Computed values

LiEuGdSe3 in C2/m, No. 12 | r2SCAN+rVV10 | mean atomic volume 25 Å^3/atom
Zr3C2 in P-3m1, No. 164 | DFT-r2SCAN | mean atomic volume 16 Å^3/atom
CsRbPdSe2 in Imm2, No. 44 | r2SCAN+rVV10 | mean atomic volume 30 Å^3/atom
C12H21NO2 in P-1, No. 2 | r2SCAN+rVV10 | mean atomic volume 8 Å^3/atom